Calculated properties

According to HSE06 on r2SCAN geometries, an In atom (neighbours O at 2.13, 2.13, 2.14, 2.20, 2.21 and 2.31 Å; nearest metal Ga at 3.00 Å; 5.85 Å from the defect) at an O vacancy holding one H (charge 0; as H on metal; the missing O was bonded to 1 In and 2 Ga; nearest metals Ga at 1.8 Å, Ga at 1.9 Å, In at 2.5 Å, In at 3.3 Å and Ga at 3.4 Å) in a-In-Ga-O (cation ratio In:Ga = 1:2) (remark: not checked against measurements; a learned potential made the glass; this method's Ga and In couplings were 30 to 70% too small in two measured radicals; the isotropic part lacks core polarization; this form is never the stable one in HSE06) has an isotropic ¹¹⁵In hyperfine coupling of 57.5 MHz, a principal ¹¹⁵In hyperfine value (smallest in size) of 54.5 MHz, a principal ¹¹⁵In hyperfine value (middle in size) of 54.9 MHz and a principal ¹¹⁵In hyperfine value (largest in size) of 63.1 MHz. At the r2SCAN on r2SCAN+rVV10 geometries level, the reaction As-Se + H2 → As-H + H-Se of one molecule with one As-Se bond in amorphous As2Se3 (at the bond with the lowest transition state found) (remark: barely checked against measurements; a learned potential made the glass; probably about 0.2 eV too low, to judge by coupled cluster on molecules) shows an activation barrier (from the molecule's lowest state beside the bond) of 0.87 eV. At the rev-vdW-DF2 level, the reaction Ni(acac)2* → Ni(acac)* + acac* on Al/Ni-terminated NiAl(110) precovered with 11.0 H per nm² (1.64 nm² cell, acac: acetylacetonate) (remark: this method missed its lab check on clean surfaces' barriers; the saddle has no imaginary mode on a rigid slab; DFT didn't follow the whole path; the saddle is mainly another motion than the bond's breaking; the clean surface's value is doubtful; it binds differently on the clean surface) shows an energy of the transition state less that on the clean surface, both relative to the gas of 0.14 eV. At the r2SCAN+rVV10 level, a 2-atom Pd cluster on Ir(111) (lowest flat-lying form) shows a shortest Pd-Pd distance within the cluster of 2.77 Å, a shortest distance to a surface Ir atom of 2.58 Å, a net Bader charge on the cluster of 0.05 e, a net Hirshfeld spin moment on the cluster of 0.0 μB and an adhesion energy against the free cluster frozen in this shape (positive if bound) of 6.95 eV. According to DFT (PBEsol), the band of the antisymmetric Ru-O stretch of O bonded to four Ru (the lower in wavenumber of 2 such; one mode per cell) at the reacting site after the step RuCp2 → Ru(C5H5)* + C5H5* on Ru(0001) with hcp-site O at one-quarter-monolayer coverage in a (2×2) arrangement (in-plane cell area of 1.0 nm²) (remark: such values missed their lab check in r2SCAN+rVV10; the product may have lower forms) has a harmonic wavenumber of 397 cm-1. At the PBE0-D3(BJ) on r2SCAN+rVV10 geometries level, one H2O molecule in a-TiSi2O6 (guest in the most stable position of one cell, its centre 2.32 Å from the nearest atom of the empty glass, nearest guest–host pair H–O at 1.58 Å) (remark: not checked against measurements; a learned potential made the glass) shows a solution energy (from the free gas, negative if bound) of -1.03 eV. According to DFT (PBEsol), Pt_2 cluster on the bare buckled-dimer Si(100) surface in its p(2×2) cell (lowest energy found, reactions with the surface allowed) (remark: the same calculation in r2SCAN+rVV10 missed its lab check; an atom lies within the surface; it reacts with the surface, and a lower structure may well be missing) has a binding energy per atom against isolated adatoms (positive if bound) of 0.20 eV and an energy per atom relative to the bulk metal of -0.50 eV. At the TASK level, V_O near the a-SiO2/β-Ga2O3(-201) interface (0.9 Å into β-Ga2O3 from interface 2, site bonded to 3 Ga) (remark: one site in one model; shallow levels aren't counted) shows a stable charge with the Fermi level at the VBM of β-Ga2O3 of 2 e and a stable charge with the Fermi level at the CBM of β-Ga2O3 of 0.00 e.